Simulation summary

## SnLiKCl6 in #163
r2SCAN+rVV10 results
energy offset between the first and second valence bands: 0.00 eV

## YRuSn3 in I4mm
r²SCAN results
average interband ε₂ between 800 and 2500 nm: 27